| Crystal | Space group | System | Method | Remark | Result |
|---|---|---|---|---|---|
| SmAu2Si2(100) | I4/mmm, tetragonal | 4.3 Å thick film | HSE06 | - | density of states within about 0.2 eV of the Fermi energy 0.463 states/eV per atom; spin polarisation of the electronic states near the Fermi level -7.43 %; largest on-site spin moment 5.915 μ_B |
| ordered W0.5Mo0.5(111) | Fd-3m, cubic | 3.6 Å thick film | r2SCAN+SOC | - | density of states within about 0.2 eV of the Fermi energy 1.680 states/eV per atom |
| Y4Ir2Pd | R-3m | (0001) surface, 15.6 Å film | HSE06 | - | density of states within about 0.2 eV of the Fermi energy 0.491 states/eV per atom |
| Ni2CuSn4(10-11) | R-3m, rhombohedral | 10.7 Å thick film | HSE12s | - | density of states within about 0.2 eV of the Fermi energy 0.322 states/eV per atom |
| Ir2Zn2B(100) | P4/mbm, tetragonal | 8.5 Å thick film | r2SCAN+SOC | doubtful | density of states within about 0.2 eV of the Fermi energy 0.397 states/eV per atom |
| Mg2Sc2Cu(110) | I4/mmm, tetragonal | 9.2 Å thick film | SCAN+rVV10 | - | density of states within about 0.2 eV of the Fermi energy 0.689 states/eV per atom |
| TaMoFe4(10-10) | P-3m1, trigonal | 4.0 Å thick film | HSE06 | - | density of states within about 0.2 eV of the Fermi energy 0.402 states/eV per atom; spin polarisation of the electronic states near the Fermi level -13.95 %; largest on-site spin moment 3.245 μ_B |
| W2Rh3Zn | P4/mmm, tetragonal | - | HSEsol | - | density of states within about 0.2 eV of the Fermi energy 0.406 states/eV per atom |
| AuAg3In(11-20) | R3m, rhombohedral | 5.9 Å thick film | r2SCAN | - | density of states within about 0.2 eV of the Fermi energy 0.330 states/eV per atom |
| Y3Ag2Al(10-10) | P-3m1, trigonal | 4.4 Å thick film | TM | - | density of states within about 0.2 eV of the Fermi energy 1.211 states/eV per atom |
| Nb3C2(0001) | R-3c, rhombohedral | 10.0 Å thick film | r2SCAN+SOC | - | density of states within about 0.2 eV of the Fermi energy 0.611 states/eV per atom |
| Pt4Ni4Ga(110) | I4/mmm, tetragonal | 11.1 Å thick film | HSE06 | doubtful: the cells may be in different spin or electronic states, so their differences needn't come from the stated change | density of states within about 0.2 eV of the Fermi energy 0.335 states/eV per atom; spin polarisation of the electronic states near the Fermi level -22.26 %; largest on-site spin moment 1.262 μ_B |